When an ordered monolayer of the amine C18H39N (R-NH2 → RNH2*, R = octadecyl) on bare CoSi2(111), ending in a Si-Co-Si trilayer (3.28 molecules per nm², 2 per cell) is calculated with BEEF-vdW on rev-vdW-DF2 geometries (remark: not checked against measurements), the SAM formation energy per molecule vs the unfunctionalized surface and gas-phase precursor (negative if exothermic) is -1.72 eV and the work function of the bare surface is 5.37 eV. We ran HSE06 ΔSCF on r2SCAN+rVV10 geometries on a Si atom (in C4H12NSi; bonded to 2 H and N, and to Ge of the surface) of the adsorbed product of the step Ge-H* + SiH2(NEt2)2 → Ge-SiH2(NEt2)* + HNEt2 on hydrogen-passivated Ge(100)-2×1 surface with a single H on every dimer atom (at a coverage of 0.78/nm²) (remark: not checked against measurements; the product may have lower forms) and found that its Si 2p3/2 chemical shift relative to Si bonded to 2 H and 2 N in gaseous bis(diethylamino)silane is -1.21 eV. We ran rev-vdW-DF2 on the reaction HCO* → CH* + O* on Rh(100) (remark: not checked against measurements) and found that its reaction energy for separately adsorbed reactants and products is -0.21 eV. When Ta replacing Ti in rutile TiO2 (charge 0, spin 1/2, about C2v symmetry, nucleus: Ti with 6 O at 1.92 to 2.00 Å, 3.56 Å from the atom with the most spin, mean of 2 alike) is calculated with HSE (remark: hardly checked against measurements for such a metal; the defect's images may have set the spin's place; much of the isotropic part may be the PAW potential's error; the orbital term is left out, and may be large), the smallest-magnitude principal value of the ⁴⁷Ti hyperfine tensor is -1.98 MHz, the intermediate-magnitude principal value of the ⁴⁷Ti hyperfine tensor is -2.27 MHz, the largest-magnitude principal value of the ⁴⁷Ti hyperfine tensor is -3.31 MHz and the core-polarization contribution to the ⁴⁷Ti isotropic hyperfine coupling is 1.05 MHz. We ran transition-state theory with Eckart tunneling on ωB97M-V//ωB97X-D3(BJ) on the gas-phase protolysis Al(CH3CH(CH3)O)(CH3)2 + CH3OH → Al(CH3CH(CH3)O)(CH3O)(CH3) + CH4 (remark: this method missed its lab check on rates; overstated, as the saddle lies below the reactants) and found that its log10 of the per-collision reaction probability at 100 °C in the high-pressure limit is -4.5, its log10 of the per-collision reaction probability at 200 °C in the high-pressure limit is -4.8, its log10 of the per-collision reaction probability at 300 °C in the high-pressure limit is -5.0 and its log10 of the per-collision reaction probability at 400 °C in the high-pressure limit is -5.1. When the complex formed by Al replacing Si and Ti replacing Si in 4H-SiC (4H polytype, charge -1, on the Si site with 4 C at 1.89 to 1.90 Å and the Si site with 4 C at 1.88 to 1.89 Å, atom: C with 2 Si at 1.84 Å, 1 Ti at 1.97 Å and 1 Al at 1.98 Å, 2.0 Å from the defect) is calculated with PBEsol ΔSCF on r2SCAN geometries (remark: such values missed their lab check), the C 1s core-level shift relative to the same site in the perfect crystal is -1.30 eV and the C 1s XPS chemical shift vs. the mean of all carbon sites in the defect-free crystal is -1.27 eV. We ran rev-vdW-DF2 on the reaction Si2Cl6* → 2 SiCl3* on Ni/Si-terminated NiSi(111) precovered with 1.9 (Cp) per nm² (1.54 nm² cell) (remark: this method missed its lab check on clean surfaces' barriers; the barrier may be too low, as DFT didn't follow the whole path; DFT didn't follow the whole path) and found that its E_TS relative to the gas-phase reactant is -0.10 eV. We ran optB86b-vdW on r2SCAN geometries on Zr diffusion by exchange with a vacancy in hexagonal V2AlC (space group P6_3/mmc) (substitutional on the Al site, paired with V_Al) (remark: not checked against measurements) and found that its E_b(solute–vacancy), with E_b > 0 for attraction is 0.02 eV. When Ru replacing Al in cubic ordered AlSb0.75As0.25 (space group P-43m) (alloy with an ordered atomic arrangement) is calculated with DD-RSH-CAM, the upper limit of the stable charge-state range is 1 e. When gaseous RuCl2Br2 (name: dibromodichlororuthenium) is calculated with G0W0@ωB97X-D3(BJ)//ωB97X-D3(BJ) (remark: not checked against measurements), the BE of occupied level 7 (levels counted from the highest, degeneracies grouped) is 13.1 eV, the BE of occupied level 8 (levels counted from the highest, degeneracies grouped) is 13.7 eV, the BE of occupied level 9 (levels counted from the highest, degeneracies grouped) is 13.8 eV, the BE of occupied level 10 (levels counted from the highest, degeneracies grouped) is 14.1 eV, the BE of occupied level 11 (levels counted from the highest, degeneracies grouped) is 14.2 eV and the BE of occupied level 12 (levels counted from the highest, degeneracies grouped) is 24.5 eV. We ran PBEsol on rescaled r2SCAN geometries on the O–vacancy complex in hexagonal Re (space group P6_3/mmc) (vacancy creation plus O insertion beside 3 Re, H2O dissociating to supply O and give off H2) (remark: not checked against measurements) and found that its solution energy without ZPE correction is 3.93 eV and its dissolution energy with r2SCAN zero-point correction is 3.72 eV. We ran GGA-PBEsol on the band of the Si-O stretch of OH bonded to Si (mixed with the bend of OH bonded to Si; motion of the slab's own bonds; 6 modes per cell) at the reacting site before the step O-H* + SiMe3(OEt) → O-SiMe2(OEt)* + CH4 on (101)-oriented alpha-cristobalite SiO2 with 4.9 Q3 Si-OH surface sites per nm² (lateral cell size 1.6 nm²) (remark: not checked against measurements) and found that its IR intensity per cell with the field normal to the surface is 390 km/mol. When Li replacing Al in wurtzite AlN (total spin moment of 2 μB in the 0 charge state and 1 μB in the -1 charge state) is calculated with DD-r2SCAN, the mass-weighted displacement ΔQ between charge states 0 and -1 is 1.27 amu^½ Å and the largest atom displacement on changing charge state, 0/-1 is 0.14 Å. We ran RPBE//rev-vdW-DF2 on the reaction HCOOH* → HCOO* + H* on Mo(321) precovered with 6.3 Br per nm² (1.11 nm² cell) and found that its activation energy of the reverse reaction from the separately adsorbed products is 1.27 eV and its ΔΔE_TS (covered − clean, each vs. gas phase) is 0.45 eV. We ran binary-encounter-Bethe (BEB) theory on G0W0 levels//ωB97X-D3(BJ) on gaseous Rh(EtCp)(C2H4)2 (name: (ethylcyclopentadienyl)bis(ethylene)rhodium) (remark: not checked against measurements) and found that its maximum of the total ionization cross section σ_ion(E) for electron collisions is 37.8 Å² and its peak position of the electron-impact ionization cross section is 71 eV. When an ordered monolayer of the sulfonic acid C8H18O3S (R-SO3H → RSO3* + H*, R = octyl, H* on a surface anion) on bare tetragonal SrTiO3(001), TiO2-ended (areal density 3.3 nm⁻², 1-molecule supercell) is calculated with BEEF-vdW on rev-vdW-DF2 geometries (remark: not checked against measurements), the SAM formation energy per molecule vs the unfunctionalized surface and gas-phase precursor (negative if exothermic) is -2.85 eV.